First-principles data

LaPtSn2Si (space group I4mm); PBEsol; density 8.877 g/cm³; mean distance to the nearest neighbour 2.665 Å; lattice constant a 4.654 Å; lattice constant c 10.36 Å; mean distance from the La site to its 17 nearest neighbours 3.505 Å
MgAuAs (space group P6$_3$mc, no. 186); PBEsol; density 8.548 g/cm³; mean distance to the nearest neighbour 2.688 Å; lattice constant a 4.287 Å; lattice constant c 7.231 Å; mean distance from the Mg site to its 12 nearest neighbours 3.090 Å
LiZrPtTl (space group F-43m); r²SCAN; density 11.76 g/cm³; mean distance to the nearest neighbour 2.837 Å; lattice constant a 6.551 Å; mean distance from the Tl site to its 8 nearest neighbours 2.837 Å
Ni3AgN (space group Pm-3m, no. 221), +3% equibiaxial strain in (001); r²SCAN; density 8.776 g/cm³; mean distance to the nearest neighbour 2.058 Å; shortest distance from Ag to its first shell of neighbours 2.689 Å; longest distance from Ag to its first shell of neighbours 2.762 Å; strain normal to the (001) plane -2.527 %
Cr$_2$Ru$_3$Ir$_3$ (space group Fmmm, no. 69); r²SCAN (remark: doubtful); density 14.95 g/cm³; mean distance to the nearest neighbour 2.678 Å; lattice constant a 7.563 Å; lattice constant b 7.586 Å; lattice constant c 7.620 Å; mean distance from Ir to its 12 nearest neighbours 2.683 Å
zinc-blende magnesium selenide (space group F-43m, no. 216), -2.25% biaxial strain in the (110) plane; r²SCAN; density 3.355 g/cm³; mean distance to the nearest neighbour 2.545 Å; shortest distance from Se to its first shell of neighbours 2.545 Å; longest distance from Se to its first shell of neighbours 2.560 Å; strain normal to the (110) plane 2.156 % [measured: unstrained MgSe (rock salt, Fm-3m): density = 4.2 g/cm³]
Hf$_2$Ti$_2$CN$_3$ (space group Pmmm, no. 47); PBEsol; density 9.917 g/cm³; mean distance to the nearest neighbour 2.178 Å; lattice constant a 3.103 Å; lattice constant b 4.398 Å; lattice constant c 6.219 Å; mean distance from the Ti site to its 6 nearest neighbours 2.198 Å
MgCd$_2$Zn$_2$O$_5$ (space group Imm2, no. 44); PBEsol; density 5.710 g/cm³; mean distance to the nearest neighbour 2.039 Å; lattice constant a 3.343 Å; lattice constant b 3.349 Å; lattice constant c 23.90 Å; mean distance from the O site to its 4 nearest neighbours 2.060 Å